Formula; System; Method; Remark; E_f(q = 0) relative to the neutral as-built site [eV]
regular Hf atom (as a self-trapping site) near the interface of HfO2/SiO2 on Si(001) (model 2); 0.5 Å into the amorphous SiO2 from interface 2, the first interface of SiO2 with HfO2, at a site bonded to 5 O, Fermi level at the VBM of Si; HSE06 hybrid DFT; "one site in one model; not checked against measurements"; 0.00